Computed values

[r2SCAN-D4//ωB97X-D3(BJ)] gas-phase dissociative ionization e⁻ + CH2C≡CH → CHCCH + H⁺ + 2 e⁻, parent molecule: propargyl radical (remark: not checked against measurements): Eth (thermochemical, 0 K) = 17.50 eV
[HSE06 ΔSCF on r2SCAN+rVV10 geometries] (101) surface of α-cristobalite SiO2 with a single-silanol density of 4.9 nm⁻², O atom (in C8H19MoN2O; bonded to H and Mo; accepting an H bond from O) of the adsorbed product of the step O-Mo(NtBu)2(NMe2)* + H2O → O-Mo(NtBu)2(OH)* + HNMe2 (earlier: Mo(NtBu)2(NMe2)2 binds at O-H and loses NMe2 as HNMe2), θ = 0.61 nm⁻² (remark: not checked against measurements; the product may have lower forms): EB(O 1s) − EB(O 1s of O bonded to 2 H in gas-phase H2O) = -2.18 eV
[harmonic transition-state theory on rev-vdW-DF2] the reaction CHCHCHCHCC* → CHCCHCHCC* + H* on Mo(110) (remark: this method missed its lab check on barriers): log10 of the forward rate constant in s⁻¹ at 200 °C = 11.3, log10 of the forward rate constant in s⁻¹ at 300 °C = 11.7, log10 of the forward rate constant in s⁻¹ at 400 °C = 11.9, log10(k_rev/s⁻¹) at 300 °C, per site at unit coverages = 3.0
[r2SCAN with a full core hole] a-InGaZnO4 (low density, 5.24 g/cc), O atom (neighbours Ga at 1.90 Å (which has 4 O), Ga at 1.96 Å (3 O), Ga at 1.99 Å (4 O); 2.03 Å from the defect) at an O vacancy (charge 0; the missing O was bonded to 2 Ga and 1 Zn; nearest metals Ga at 1.7 Å, Ga at 1.8 Å, Zn at 1.9 Å, Zn at 2.9 Å and Zn at 3.6 Å) (remark: such values missed their lab check; a learned potential made the glass): O K-edge absorption onset shift relative to the same atom without the defect = -0.16 eV, ΔE_centroid (O K-edge XAS, relative to the same atom without the defect) = -0.19 eV
[LAK on r2SCAN geometries] amorphous-phase Ga2O3, Ga atom (bonded to 4 O at 1.83 to 1.87 Å), undefected host, quenched structure no. 3 (remark: such values missed their lab check; a learned potential made the glass; the sign means little, as η is near 1): ⁷¹Ga NMR quadrupolar coupling parameter C_Q = -12.4 MHz
[ωB97M(2)//PBE0-D3(BJ)] gas-phase reaction Ni(EtCp)2 + NH3 → Ni(EtCp)(NH2) + EtCpH (remark: not checked against measurements): ΔH_rxn at 298 K = 150.2 kJ/mol
[CCSD(T)//ωB97X-D3(BJ)] gas-phase ion-pair formation e⁻ + InH2(NMe2) → InH(NMe2)⁺ + H⁻ + e⁻ (remark: not checked against measurements): Eth (thermochemical, 0 K) = 8.83 eV
[PBE0-D3(BJ)//ωB97X-D3(BJ)] gas-phase ion-pair formation e⁻ + RhCp(SMe2) → RhCp⁻ + Me2S⁺ + e⁻ (remark: not checked against measurements; a ground state's spin is unsure): Eth (thermochemical, 0 K) = 9.18 eV
[B2GP-PLYP-D3(BJ)//ωB97X-D3(BJ)] formation of the Fe(CO)⁺/I⁻ ion pair in electron collisions with free FeI(CO) molecules (remark: not checked against measurements): Eth (thermochemical, 0 K) = 7.46 eV
[PBEsol ΔSCF on r2SCAN+rVV10 geometries] (2×2) phase of fcc-site O on Ir(111) at 1/4 ML coverage, surface Ir atom (bonded to H and 9 Ir; 1.2 Å below the adsorbate-free surface's top heavy atom) beside intact adsorbed C2H6, θ = 0.98 nm⁻²: Ir 4f7/2 binding energy (referenced to the Fermi level, calibrated to one measured line) = 60.23 eV, Ir 4f7/2 relative binding energy (substrate line set to zero) = -0.58 eV
[ωB97M-V/SMD//B3LYP-D4] the second transition state in the aqueous cleavage of the Ga-N bond of Ga(OH)2(H2O)-NHGa(OH)2(H2O) (a cluster model of GaN) by H2SO4, 3 further explicit waters, etchant at 1 mol/L, its parts already together, a path on which the metal first binds the new group; at this point: Ga-N breaks: Ga-N Wiberg bond order (bond to the leaving group) = 0.08, IAO charge on the central Ga atom = 1.35 e, IAO atomic charge on the departing N atom = -0.99 e
[r2SCAN+rVV10] vacuum-separated ZrO2 (011) slab containing 4 cation planes and constructed from the non-centrosymmetric orthorhombic structure (space group Pca2_1), c as the polar axis, uptake of 3 H2O per surface plus transfer of 1 H⁺ from the positive to the negative surface, cell area 38 Å² (remark: not checked against measurements; some molecules are loosely bound and turn easily; sensitive to the arrangement of H; the k-mesh can miss a band edge): IE (positive polar face) = 6.71 eV, ionisation energy at the polarisation's negative face = 6.68 eV, electron affinity (EA) on the face with positive polarisation charge = 2.24 eV, electron affinity (EA) on the face with negative polarisation charge = 2.21 eV, calculated VBM–CBM gap (counting any surface states) = 4.47 eV
[RPBE ΔSCF on r2SCAN+rVV10 geometries] pristine tungsten (110) substrate, Cl atom (bonded to 3 W of the surface; one of 2 alike) of reacted TiCl4 (split into Cl2Ti (on W) and 2 × Cl (on W)), θ = 0.88 nm⁻² (remark: not checked against measurements; other products may be lower): Cl 2p3/2 CLS vs. Ti-bonded Cl in gas-phase TiCl4 (WF of the adsorbate-free surface added) = -1.59 eV
[ωB97M-V without VV10//ωB97X-D3(BJ)] gaseous TaH4, name: tantalum tetrahydride (remark: not checked against measurements): α_iso (static, electronic) = 7.52 Å³
[scalar-relativistic r2SCAN] isolated B⁰–Cl⁰ atom pair, lowest electronic state found, positive when Cl carries the partial positive charge: dipole moment μ at an interatomic distance of 0.3 Å = -3.51 D, dipole moment μ at an interatomic distance of 0.35 Å = -3.27 D, dipole moment μ at an interatomic distance of 0.4 Å = -3.06 D, dipole moment μ at an interatomic distance of 0.45 Å = -2.85 D, dipole moment μ at an interatomic distance of 0.5 Å = -2.65 D, dipole moment μ at an interatomic distance of 0.6 Å = -2.37 D
[LAK on r2SCAN geometries] amorphous InGaO_x (In/Ga = 2/1), O atom (bonded to 2 In and 1 Ga; to 3 In and 1 Ga without the defect; 2.94 Å from the defect) at an O vacancy (charge +2; the missing O was bonded to 3 In and 1 Ga; nearest metals Ga at 2.1 Å, In at 2.4 Å, In at 2.6 Å, Ga at 3.2 Å and In at 3.3 Å) (remark: such values missed their lab check; a learned potential made the glass): ¹⁷O quadrupole coupling constant (C_Q) = 5.67 MHz
[DFT-HSE06] bixbyite In2O3 in Ia-3, no. 206, Ge_{In}–N_{O}, charge +1, spin 1/2, on the In site with 6 O at a mean 2.18 Å, about C1 symmetry, nucleus: N with 1 Ge at 1.96 Å and 3 In at 2.21 to 2.50 Å, part of the defect and with the most spin (remark: this charge is never the stable one): isotropic ¹⁴N hfcc = 25.8 MHz, ¹⁴N anisotropic hyperfine constant b (A∥ = a + 2b) = 37.1 MHz, ¹⁴N nuclear quadrupole coupling constant = 4.80 MHz, asymmetry parameter η = 0.49, site spin magnetisation (Voronoi-cell integration) = 0.833 electrons, local s-channel spin population (PAW-sphere projection) = 0.020 electrons
[r2SCAN+rVV10//rev-vdW-DF2] the reaction Rh(C2H4)2(Cp)* + O* → Rh(C2H4)2* + cyclo[CH(O)CHCHCHCH]* on Rh(211) (remark: the same calculation in rev-vdW-DF2 missed its lab check; the barrier may be far too high, as the path may not begin at the reactant's lowest pose; only an estimate, as no saddle converged; the slab's lower magnetic state isn't used): ΔE‡ from the separately adsorbed reactants = 0.83 eV
[scalar-relativistic r2SCAN] isolated Sb⁰–Ir⁰ atom pair, lowest electronic state found, unrestricted calculation (remark: spin-contaminated, so the true ground state's may differ): difference between the numbers of majority- and minority-spin electrons at 0.6 Å = 0.00
[r2SCAN with semicore states] amorphous In-Ga-Zn oxide (In:Ga:Zn = 2:2:1), In atom (bonded to 6 O at 2.13 to 2.24 Å), defect-free, quenched sample 5 (remark: such values missed their lab check, which had only other elements; a learned potential made the glass): ¹¹⁵In quadrupolar coupling constant C_Q = 149 MHz
[DFT-r2SCAN] amorphous In-Ga-Zn oxide (In:Ga:Zn = 2:1:2), O atom (bonded to 1 In, 1 Ga and 2 Zn at 1.87 to 2.23 Å), defect-free, quenched sample 4 (remark: such values missed their lab check; a learned potential made the glass; the sign means little, as η is near 1): ¹⁷O quadrupole coupling constant (C_Q) = -1.43 MHz, electric field gradient asymmetry parameter = 0.98
[DFT-r2SCAN] 3C-SiC in F-43m, no. 216, B_{C}–B_{C}, ground-state configuration in each charge state (remark: not checked against measurements): P_min (q = +1, EF at VBM), lowest principal value of the elastic dipole tensor Pij (P > 0 for expansion) = -1.7 eV, intermediate principal double-force moment of the defect (elastic dipole, positive = expansive), charge +1, Fermi level at the top of the valence band = 16.8 eV, P_max(q = +1, EF = E_VBM), largest eigenvalue of the elastic dipole tensor (positive = expansion) = 22.5 eV
[RPBE//rev-vdW-DF2] decomposition of surface-bound Cu(CH3C(O)CHC(CH2)O)(acac) to adsorbed copper mono(acetylacetonate) and adsorbed CH3C(O)CHC(CH2)O on the copper (111) surface, acac: acetylacetonate (remark: this method puts whole depositions too far uphill): energy of reaction with all species adsorbed separately = -0.19 eV
[HISS] N3≡Ga• dangling bond near the SiO2/GaN polar-face interfaces, 0.7 Å into the GaN from interface 1, the Ga face, (0001), of GaN against SiO2, total charge 0, reaction: Ga-H → bare Ga + H on a nearby anion (remark: one path at one site in one model; not checked against measurements): forward energy barrier = 1.90 eV, reverse activation energy = 0.08 eV, reaction energy = 1.82 eV